Simulation summary

We ran MACE-MPA-0 (machine-learned potential) on triclinic Na2Ga2SiGe3O12 (P1) and found that its polycrystalline shear wave velocity is 3.363 km s⁻¹ and its θD from elastic constants is 491.0 K.
When tetragonal ordered Al0.5In0.5N (P-4m2) is calculated with PET-OMat-S (machine-learned potential), the polycrystalline shear wave velocity is 3.871 km s⁻¹ and the θD from elastic constants is 544.1 K.
We ran PET-OMAD-S (machine-learned potential) on orthorhombic Lu3Pt3InSn2 (Amm2) and found that its polycrystalline shear wave velocity is 1.822 km s⁻¹ and its θD from elastic constants is 222.7 K.
When monoclinic ordered PtSi0.25Ge0.75 (Pm) is calculated with PET-OMat-S (machine-learned potential), the polycrystalline shear wave velocity is 1.857 km s⁻¹ and the θD from elastic constants is 244.9 K.
We ran DFT-PBEsol on orthorhombic Lu2SO2 (Ima2) and found that its polycrystalline shear wave velocity is 2.533 km s⁻¹ and its θD from elastic constants is 334.5 K.
We ran PET-MAD-S 1.6 (machine-learned potential) on tetragonal Cs2AgInClF5 (I4mm) and found that its polycrystalline shear wave velocity is 1.669 km s⁻¹ and its θD from elastic constants is 202.5 K.
When monoclinic ordered PdTe0.5Se1.5 (P21) is calculated with DFT-PBE, the polycrystalline shear wave velocity is 1.468 km s⁻¹ and the θD from elastic constants is 163.6 K.
When orthorhombic MnNiTiO4 (Imma) is calculated with SevenNet-0 (machine-learned potential) (remark: not the ground state), the polycrystalline shear wave velocity is 3.254 km s⁻¹ and the θD from elastic constants is 485.7 K.
When monoclinic ordered Ta0.25Nb0.75N (C2) is calculated with SevenNet-0 (machine-learned potential), the polycrystalline shear wave velocity is 3.880 km s⁻¹ and the θD from elastic constants is 579.4 K.
When Y2LuScO6 (R3) is calculated with DFT-PBE, the polycrystalline shear wave velocity is 3.413 km s⁻¹ and the θD from elastic constants is 474.7 K.
When Mg3ZnGe2Si2N8 (P1) is calculated with PET-OMat-S (machine-learned potential), the polycrystalline shear wave velocity is 4.867 km s⁻¹ and the θD from elastic constants is 715.4 K.
We ran PET-OMat-S+D3(BJ) (machine-learned potential) on monoclinic ordered Na2Se2.5S0.5 (Cm) and found that its polycrystalline shear wave velocity is 1.756 km s⁻¹ and its θD from elastic constants is 205.3 K.